Calculated properties

DFT-r2SCAN run on Cl-for-Si substitution at the (110) twin interface in MnP-type NiSi, 0.68 nm² per solute atom (remark: not checked against measurements) finished: minimum segregation energy over all sites, relative to a substitutional site in bulk NiSi (negative if bound) = -0.49 eV
r²SCAN+rVV10 run on Cl substituting for Si at the coincidence interface of Pnma NiSi(010) with two sheets of graphene, substituting on the most compressed Si site, one solute atom per 1.13 nm², matched at 4:21 surface cells, rotated by 12.6°, graphene strained by 2.4% and 1% (remark: not checked against measurements; an idealized interface, with no sites tried inside the graphene) finished: segregation energy relative to a substitutional site in bulk NiSi (negative = favorable segregation) = -0.03 eV